Computed values

When a Si atom (bonded to 1 P at 2.34 Å, 2 Si at 2.35 to 2.36 Å and 1 Ge at 2.45 Å; bonded to the added P; 0.8 Å into the Si0.75Ge0.25 from the interface) at a Si dangling bond (backed by two O and one Si) with P in place of the Si (charge 0; 1.5 Å into the amorphous SiO2 from the interface) in a stack of SiO2 on Si0.75Ge0.25(110) biaxially strained to the Si lattice constant is calculated with PBEsol ΔSCF on HSE06 geometries (remark: atoms' shifts narrowly missed their lab check; one small model of the interface; the frozen core made Si's shifts 12% too large in test molecules), the core-level Si 2p binding-energy shift (relative to the same atom without the defect) is 0.07 eV, the initial-state part of the Si 2p shift (relative to the same atom without the defect) is 0.13 eV and the final-state (screening) part of the Si 2p shift (relative to the same atom without the defect) is -0.06 eV. When Nb_Ni in a-Ni50Ta50 (avg. over sites) is calculated with RPBE on r2SCAN geometries (remark: not checked against measurements; a learned potential made the glass; only 2 sites gave a value), the substitution energy (against bulk Nb and bulk Ni) is 1.04 eV. When the reaction Rh(EtCp)(cod)* → Rh(cod)* + (EtCp)* on Rh(211) precovered with 7.9 NH per nm² (1.78 nm² cell, cod: 1,5-cyclooctadiene) is calculated with optB88-vdW//rev-vdW-DF2 (remark: the same calculation in rev-vdW-DF2 missed its lab check on clean surfaces' barriers; only an estimate, as no saddle converged), the activation barrier from the adsorbed reactant is 1.08 eV. We ran rev-vdW-DF2 on the band of the O-H stretch of hydrogen-bonded OH bonded to Hf (one mode per cell) at the reacting site after the step O-Hf(C5H5)(NMe2)(OH)* + H2O → O-Hf(C5H5)(OH)2* + HNMe2 (earlier: HfCp(NMe2)3 binds at O-H and loses NMe2 as HNMe2, then H2O replaces the grafted group's NMe2 with OH, releasing HNMe2) on α-cristobalite SiO2(101) with 4.9 single silanols per nm² (1.6 nm² cell) (remark: not checked against measurements; the product may have lower forms) and found that its infrared intensity (per cell, field normal to the surface) is 67 km/mol. When O at the coincidence interface of Cu(111) with two sheets of 2H-MoS2 (on the highest-compression Cu site, 1 solute per 1.04 nm², 19:12 surface-cell ratio, 6.6° in-plane rotation, MoS2 under -0.2% and -0.2% strain) is calculated with r2SCAN+rVV10 (remark: not checked against measurements; an idealized interface, with no sites tried inside the MoS2), the segregation energy from an interstitial site in bulk Cu (negative if bound) is 0.17 eV. We ran PBEsol ΔSCF on r2SCAN+rVV10 geometries on an O atom (bonded to H and C, and to Si of the surface) of intact adsorbed EtOH on bare Si0.5Ge0.5(100), with buckled dimers (p(2×2)) (coverage 0.82 per nm²) (remark: not checked against measurements; one random arrangement of the alloy) and found that its core-level O 1s binding-energy shift (relative to O bonded to H and C in gaseous EtOH) is 0.63 eV. We ran LAK on r2SCAN geometries on a Ga atom (neighbours O at 1.89, 1.90, 1.97 and 1.99 Å; H at 1.70 Å; nearest metal Zn at 2.76 Å; 1.7 Å from the defect) at an O vacancy with one H 2.4 Å away (charge -1; as H on metal; the missing O was bonded to 3 Ga; the metals nearest to the vacant site are Ga at 1.5 Å, Ga at 1.7 Å, Ga at 2.1 Å, Ga at 3.1 Å and Zn at 3.4 Å) in amorphous Ga-Zn oxide (Ga:Zn = 5:1) (remark: such values missed their lab check; a learned potential made the glass; metals trap two of the electrons) and found that its quadrupole coupling C_Q of ⁷¹Ga is 17.1 MHz and its field-gradient asymmetry η is 0.58. We ran HSE06 hybrid DFT on Sn on Ti's site in anatase TiO2 (I41/amd) (net spin 1 μB at charge +1 and 0 μB at charge 0) (remark: such barriers missed their lab check, and real ones can be far lower) and found that its classical capture barrier from the configuration-coordinate curves (electron capture at charge +1) is 0.62 eV. We ran r2SCAN+rVV10 on the band of the rock of CH3 bonded to N (mixed with the antisymmetric N-C stretch of CH3 bonded to N; the 3rd highest in wavenumber of 3 such; 2 modes per cell) at the reacting site after the step Si-H* + Mo(NtBu)2(NMe2)2 → Si-Mo(NtBu)2(NMe2)* + HNMe2 on hydrogen-terminated silicon (100)-(2×1) with one hydrogen atom at each end of every dimer (supercell cross-section 1.2 nm²) (remark: the product may have lower forms) and found that its harmonic wavenumber of the band's lowest mode is 1054 cm-1 and its harmonic wavenumber of the band's highest mode is 1088 cm-1. When a surface Y atom (bonded to 6 O, and to Cl of the adsorbate; 1.5 Å below the adsorbate-free surface's top heavy atom; one of 4 alike) beside reacted HfCl4 (split into Cl3Hf (on O and Y) and Cl (on Y)) on hydroxylated bixbyite Y2O3(111), with 3.1 bridging OH per nm² (coverage 0.52 per nm²) is calculated with HSE06 ΔSCF on r2SCAN+rVV10 geometries (remark: its lab check passed, but had no case like this; other products may be lower; less sure for a transition metal in a compound), the core-level Y 3d5/2 binding-energy shift (relative to the substrate's own line) is 0.44 eV. When a surface Ge atom (bonded to 3 Ge, and to O of the adsorbate; 0.5 Å below the adsorbate-free surface's top heavy atom) beside the adsorbed product of the step MoO2Cl* → MoO2* + Cl* (earlier: MoO2Cl2 dissociates at its bond to Cl) on bare Ge(100) slab with p(2×2) dimer buckling (areal coverage of 0.78 per square nanometer) is calculated with PBEsol ΔSCF on r2SCAN+rVV10 geometries (remark: its lab check passed, but had no case like this; a 3p hole stands in for the 3d one; the product may have lower forms), the core-level Ge 3d5/2 binding energy (from the vacuum level of the adsorbate-free surface, calibrated to one measured line) is 34.18 eV and the core-level Ge 3d5/2 binding-energy shift (relative to the substrate's own line) is 0.35 eV. We ran r2SCAN meta-GGA on Bi on Ti's site in TiC (Fm-3m) (rich limits set by the pure elements or spontaneous vacancies, ignoring other compounds) (remark: not checked against measurements) and found that its solution energy (Ti-rich, Bi from bulk Bi) is 8.45 eV and its solution energy (C-rich, Bi from bulk Bi) is 7.65 eV. We ran ωB97X-D3(BJ) on the post-reactive complex for NiHCl + AlH3 → NiH2 + AlH2Cl (ligand exchange, gas phase) (triplet state) and found that its entropy at 298 K and 1 bar relative to the separated reactants is -142.8 J/(mol K), its Ni-Al distance (additional bond between the two reactants) is 2.42 Å, its Ni-Al Mayer bond order (additional bond between the two reactants) is 0.46, its Ni-H distance (additional bond between the two reactants) is 1.66 Å, its Ni-H Mayer bond order (additional bond between the two reactants) is 0.46 and its total Hirshfeld charge on the first reactant's atoms is -0.07 e. When a Ga atom (bonded to 5 O; 3.84 Å from the defect) at interstitial H (charge -1; as H on metal; nearest metals Ga at 1.5 Å, Ga at 2.6 Å, Ga at 2.6 Å, Ga at 2.7 Å and Ga at 3.4 Å) in amorphous Ga2O3 is calculated with r2SCAN meta-GGA (remark: such values missed their lab check; a learned potential made the glass; usually not the lowest form at this charge), the quadrupole coupling C_Q of ⁷¹Ga is 23.2 MHz and the field-gradient asymmetry η is 0.79. When an O atom (bonded to 2 Ga and 2 Zn; to 1 Ga and 2 Zn without the defect; 3.81 Å from the defect) at an O vacancy (charge 0; the missing O was bonded to 2 Ga and 2 Zn; nearest metals Zn at 2.1 Å, Ga at 2.2 Å, Ga at 2.2 Å, Zn at 2.3 Å and Ga at 3.5 Å) in amorphous Ga-Zn-O with Ga:Zn = 2:1 is calculated with HSE06 on r2SCAN geometries (remark: such values missed their lab check; a learned potential made the glass), the quadrupole coupling C_Q of ¹⁷O is -3.15 MHz. When a defect pair of a titanium-for-silicon substitution and an aluminum-for-silicon substitution (Ti_Si–Al_Si) in β-Si3N4 (P6_3/m) (charge 0, spin 1/2, about C1 symmetry, nucleus: N with 3 Si at 1.74 to 1.76 Å, 2.8 Å from the atom with the most spin) is calculated with r2SCAN on HSE06 geometries (remark: in a test radical the isotropic part was over 25% off the all-electron value), the isotropic ¹⁴N hyperfine coupling a is 9.81 MHz and the axial ¹⁴N hyperfine coupling b (A∥ = a + 2b) is 6.86 MHz. We ran DD-PBE0 on substitutional F at the O site in a-InGaZnO with In:Ga:Zn = 2:1:3 (O site, d(Zn–O) = 1.88, 1.92 Å and d(In–O) = 2.04 Å in the defect-free cell) (remark: a learned potential made the glass; not checked against measurements; one site in one model; one of its charges may have a lower form; includes a lasting rearrangement of the glass) and found that its transition level below conduction band (+1/-1) is -0.46 eV. When Ba on C's site in 4H-SiC (P63mc) (4H polytype, hexagonal (h) C site, charge +2, 2 unpaired electrons, no free-carrier scattering, 1e20 defects/cm³) is calculated with HSE06 (partly with r2SCAN force constants) + T-matrix and Boltzmann transport (remark: the same calculation in r2SCAN missed its lab check on dopants that give free carriers; leaves out scattering by the defect's spin or reorientation; from a small supercell, whose images affect the defect strongly), the mean phonon-defect scattering rate from the mass change alone (2 THz) is 2.0 ns⁻¹, the mean phonon-defect scattering rate from the mass change alone (3 THz) is 17 ns⁻¹, the mean phonon-defect scattering rate from the mass change alone (4 THz) is 160 ns⁻¹, the mean phonon-defect scattering rate from the mass change alone (6 THz) is 230 ns⁻¹, the mean phonon-defect scattering rate from the mass change alone (8 THz) is 73 ns⁻¹ and the mean phonon-defect scattering rate from the mass change alone (12 THz) is 77 ns⁻¹. When the removal of one surface atom as AsBr3(g) on Br-covered GaAs(110) at a coverage of 3.0 Br atoms/nm², starting from the clean surface (1.35 nm^2 surface supercell) is calculated with HSE06//r2SCAN+rVV10 (remark: not checked against measurements; a rebuilt layer, which a real surface needn't reach; an upper bound), the removal energy (at the easiest site found, with any ligands taken from the surface) is 4.09 eV. When an O atom (bonded to 1 H at 0.99 Å and 2 In at 2.26 to 2.30 Å; bonded to the added H; 4.5 Å into the bixbyite In2O3 from the interface) at Mg on In's site with added H (charge 0; 3.8 Å into the bixbyite In2O3 from the interface) in a stack of amorphous Al2O3 on bixbyite In2O3(001) is calculated with HSE06 ΔSCF (remark: atoms' shifts narrowly missed their lab check; one small model of the interface), the core-level O 1s binding-energy shift (relative to the mean line inside the bixbyite In2O3 without the defect) is 1.51 eV. We ran HSE06 hybrid DFT on the palladium interstitial (Pd_i) in ordered Hf0.5Zr0.5O2 (P2_1) (alloy with ordered site occupancies) and found that its distance from the Pd atom to its nearest neighbour, O (charge +4) is 1.93 Å, its distance from the Pd atom to its nearest neighbour, O (charge +2) is 1.94 Å, its distance from the Pd atom to its nearest neighbour, O (charge +1) is 2.03 Å, its distance from the Pd atom to its nearest neighbour, O (charge 0) is 2.15 Å, its distance from the Pd atom to its nearest neighbour, O (charge -3) is 2.37 Å and its distance from the Pd atom to its nearest neighbour, Zr (charge -4) is 2.34 Å. When Y-substituted Pbca HfO2 (antipolar orthorhombic), Y/(all cations) = 6.25%, compensating O vacancy site fraction = 1.56% (coherent with the (111) plane of the polar phase at 0% biaxial strain, in its own most stable orientation, one SQS supercell (Hf30Y2O63)) is calculated with r2SCAN+rVV10, the mean Bader charge of Y is 2.25 e, the mean Bader charge of Hf is 2.73 e and the mean Bader charge of O is -1.37 e. When adsorbed SiH3SiH2 on Mo(321) with preadsorbed Si at 5.4 atoms/nm² (cell cross-section 1.11 nm^2) is calculated with RPBE//rev-vdW-DF2 (remark: the same calculation in rev-vdW-DF2 missed its lab check on clean surfaces; a bond is so stretched that an adsorbate may be little more than its pieces), the formation energy (against SiH4(g) and H2(g)) is -1.87 eV. We ran r2SCAN meta-GGA on As at the Ga site near the In0.5Ga0.5As(110) interface with Al2O3 on top (9.1 Å toward the In0.5Ga0.5As interior from interface 2, at the lower (110) face of In0.5Ga0.5As against Al2O3, 4 As neighbour shell) (remark: one site in one model; the same calculation in HSE06 missed its lab check) and found that its effective correlation energy U (charge +1) is 0.36 eV and its effective correlation energy U (charge 0) is 0.95 eV.